Simulation summary

At the PET-OMat-S (machine-learned potential) level, ordered PbS₀.₅Te₀.₅ in #12 (+1.5% uniaxial strain along [001]) shows an elastic strain energy of 0.954 meV atom⁻¹ and an applied uniaxial stress (σ > 0 for tension) of 0.651 GPa. According to WC, ordered Cd₀.₂₅Hg₀.₇₅Te in #115 (+4.5% shear strain between [100] and [001]) has an elastic strain energy of 3.800 meV atom⁻¹ and a shear stress τ of 0.820 GPa.